DFT results

rev-vdW-DF2//r2SCAN+rVV10 run on gaseous AlF2(CH3) (remark: only r2SCAN+rVV10 has a lab check's verdict) finished: ΔE_dim per dimer, negative when the dimer is bound = -1.83 eV